Task: estimate the r²SCAN on HSE06 geometries result for Zn on In's site next to interstitial H in bixbyite In2O3 [Ia-3] (charge +1, spin 1/2, on the In site with 6 O at a mean 2.19 Å, about C1 symmetry, nucleus: In with 6 O at 2.12 to 2.27 Å, 2.27 Å from the atom with the most spin).
Answer: quadrupole coupling eQVzz/h of ¹¹⁵In 170 MHz and net spin on the atom (in its Voronoi cell) -0.005 electrons

Q: What does DFT-r2SCAN give for palladium on the rhodium sublattice at the γus configuration for (111) slip by 1/6[11-2] in Rh [Fm-3m] (remark: not checked against measurements)?
A: The segregation energy (on the site nearest the fault plane, negative if bound) is -0.113 eV and the change in the fault energy per 1% of sites (estimated for a dilute random solution) is -3.7 mJ/m².

Q: What does RPBE ΔSCF on r²SCAN+rVV10 geometries give for a surface W atom (bonded to H and 10 W, and to P of the adsorbate; level with the adsorbate-free surface's top heavy atom; one of 2 alike) beside reacted PH3 (split into HP (on W) and 2 × H (on W)) on W(110) (clean surface) (coverage 0.88 per nm²) (remark: its lab check passed, but had no case like this; other products may be lower)?
A: The core-level W 4f7/2 binding energy (from the Fermi level, calibrated to one measured line) is 31.22 eV and the core-level W 4f7/2 binding-energy shift (relative to the substrate's own line) is -0.17 eV.

Task: estimate the r²SCAN with semicore states result for a Ga atom (bonded to 4 O at 1.82 to 1.84 Å) in amorphous oxide with a metal composition of In:Ga:Zn = 2:2:1 (defect-free, quenched sample 4) (remark: such values missed their lab check; a learned potential made the glass).
Answer: quadrupole coupling C_Q of ⁷¹Ga -16.6 MHz